crystal	system	theory	remark	Nd segregation energy relative to the central layer of the film, negative for favorable segregation [eV per Nd]
a free-standing (100) film of 6 cation layers cut from polar orthorhombic (Pca21) HfO2	polar axis c, 1×2 cell, bare, doped with 2 Nd for Hf and 1 O vacancy per 51 Å² cell, dopants in the second cation layer	PBEsol on r2SCAN+rVV10 geometries	the same calculation in r2SCAN+rVV10 missed its lab check; the doped film is only metastable; the doped film is only metastable with the dopants in the middle; includes a rearrangement of a face with the dopants in the middle	-0.231
slab model of the monoclinic ZrO2 (001) surface (P21/c, free-standing, 6 cation layers)	2×1 cell, bare, doped with 2 Nd for Zr and 1 O vacancy per 54 Å² cell, dopants in the outermost cation layer	PBEsol on r2SCAN+rVV10 geometries	the same calculation in r2SCAN+rVV10 missed its lab check; includes a lasting rearrangement of the host; the doped film is only metastable with the dopants in the middle; includes a rearrangement of a face with the dopants in the middle	-0.640